Calculated properties

With RPBE on rescaled rev-vdW-DF2 geometries, we obtain for Zn in place of one Rh atom 4.0 Å below the Rh(110) surface (remark: the same calculation in rev-vdW-DF2 missed its lab check on pure metals; run without spin, though it may be magnetic) an E$_f$(Zn_Rh) with respect to solid Zn and Rh of -0.54 eV and a ΔE$_{seg}$ (this site minus the equivalent site at 5.2 Å depth) of -0.03 eV.

With rev-vdW-DF2, we obtain for W in place of one Al atom in the top plane of the Al/Co-terminated CoAl(110) surface (remark: this method missed its lab check on pure metals) an E$_f$(W_Al) with respect to solid W and Al of 1.58 eV and a ΔE$_{seg}$ (this site minus the equivalent site at 4.1 Å depth) of 0.07 eV.

With rev-vdW-DF2, we obtain for N-doped Ta(110) (one substitutional dopant, site 4.6 Å below the surface) (structural relaxation displaces nitrogen from the site) (remark: this method missed its lab check on pure metals) a substitution energy of N for Ta (N referenced to gas-phase NH$_3$ minus 3/2 H$_2$, Ta to solid Ta) of 0.66 eV.

Calculations on F in place of one Si atom in the top plane of the Ni/Si-terminated NiSi(111) surface (axes b < a < c, F relaxes off the site) with r2SCAN+rVV10 on rescaled rev-vdW-DF2 geometries (remark: the same calculation in rev-vdW-DF2 missed its lab check on pure metals; metastable, as the impurity lies lower away from the site) yield a substitution energy of F for Si (F referenced to gas-phase HF minus ½ H$_2$, Si to solid Si) of -0.01 eV and a ΔE$_{seg}$ (this site minus the equivalent site at 4.9 Å depth) of -2.66 eV.

Calculations on Ti_Si in CoSi$_2$(111) (Si-terminated, top-plane site) (structural relaxation displaces titanium from the site) with RPBE on rescaled rev-vdW-DF2 geometries (remark: the same calculation in rev-vdW-DF2 missed its lab check on pure metals; the thin clean slab is slightly more stable with its upper planes slid) yield an E$_f$(Ti_Si) with respect to solid Ti and Si of -0.26 eV and a ΔE$_{seg}$ (this site minus the equivalent site at 6.1 Å depth) of -0.09 eV.

With r2SCAN+rVV10 on rescaled rev-vdW-DF2 geometries, we obtain for one F atom filling a single Cu vacancy 3.5 Å beneath the Al-terminated (001) facet of CuAl$_2$ (θ) (structural relaxation displaces fluorine from the site) (remark: the same calculation in rev-vdW-DF2 missed its lab check on pure metals) a substitution energy of F for Cu (F referenced to gas-phase HF minus ½ H$_2$, Cu to solid Cu) of 0.88 eV.

Calculations on Cl in place of one Ir atom 2.2 Å below the Ir(111) surface with rev-vdW-DF2 (remark: this method missed its lab check on pure metals) yield a substitution energy of Cl for Ir (Cl referenced to gas-phase HCl minus ½ H$_2$, Ir to solid Ir) of 4.47 eV and a ΔE$_{seg}$ (this site minus the equivalent site at 4.4 Å depth) of -0.36 eV.

Calculations on Ni$_2$Si(100) (δ phase, Ni termination) with Hf on one top-plane Ni site (indices refer to a cell with b < a < c) with rev-vdW-DF2 (remark: this method missed its lab check on pure metals; the clean slab may be magnetic) yield a substitution energy ΔE$_{sub}$ (Hf source: solid Hf, Ni sink: bulk ferromagnetic Ni) of 0.24 eV.

Calculations on O in place of one Ti atom 4.2 Å below the TiN(100) surface (structural relaxation displaces oxygen from the site) with r2SCAN+rVV10 on rescaled rev-vdW-DF2 geometries (remark: the same calculation in rev-vdW-DF2 missed its lab check on pure metals; run without spin, though it may be magnetic) yield a reaction energy for substituting O for Ti, consuming H$_2$O(g) and releasing H$_2$(g) and Ti(s) of 6.48 eV.

With r2SCAN+rVV10 on rescaled rev-vdW-DF2 geometries, we obtain for a single Sb impurity on a lattice site in the uppermost plane of the stepped (321) surface of Mo (remark: the same calculation in rev-vdW-DF2 missed its lab check on pure metals) a substitution energy of Sb for Mo (Sb referenced to gas-phase SbH$_3$ minus 3/2 H$_2$, Mo to solid Mo) of -4.12 eV and a ΔE$_{seg}$ (this site minus the equivalent site at 4.0 Å depth) of -3.51 eV.

Calculations on substitutional Re on the Ta site in amorphous Ta$_{36}$Si$_{14}$N$_{50}$ (unweighted average over sites) with r²SCAN (remark: not checked against measurements; a learned potential made the glass; only 1 site gave a value) yield an E$_{sub}$ with μ_Re and μ_Ta set to the bulk elements of 1.12 eV.

Calculations on F in place of one Pd atom 3.9 Å below the Pd(100) surface with r2SCAN+rVV10 on rescaled rev-vdW-DF2 geometries (remark: the same calculation in rev-vdW-DF2 missed its lab check on pure metals) yield a substitution energy of F for Pd (F referenced to gas-phase HF minus ½ H$_2$, Pd to solid Pd) of 2.51 eV.

Calculations on W in place of one Mo atom 4.6 Å below the Si-terminated hexagonal MoSi2(10-11) surface with rev-vdW-DF2 (remark: this method missed its lab check on pure metals) yield an E$_f$(W_Mo) with respect to solid W and Mo of 0.49 eV.

With rev-vdW-DF2, we obtain for P in place of one Al atom 5.7 Å below the Al-terminated NiAl(100) surface (remark: this method missed its lab check on pure metals; the clean slab may be magnetic; run without spin, though it may be magnetic) a substitution energy of P for Al (P referenced to gas-phase PH$_3$ minus 3/2 H$_2$, Al to solid Al) of 0.87 eV.

With RPBE on rescaled rev-vdW-DF2 geometries, we obtain for one tantalum atom incorporated on the titanium sublattice of Al$_3$Ti at 4.0 Å below the aluminum-terminated (110) face (remark: the same calculation in rev-vdW-DF2 missed its lab check on pure metals) an E$_f$(Ta_Ti) with respect to solid Ta and Ti of 0.22 eV.

With BEEF-vdW on rescaled rev-vdW-DF2 geometries, we obtain for P in place of one Sc atom 0.2 Å below the Al/Sc-terminated Al3Sc(111) surface (P relaxes off the site) (remark: the same calculation in rev-vdW-DF2 missed its lab check on pure metals) a substitution energy of P for Sc (P referenced to gas-phase PH$_3$ minus 3/2 H$_2$, Sc to solid Sc) of 1.62 eV and a ΔE$_{seg}$ (this site minus the equivalent site at 4.9 Å depth) of -0.98 eV.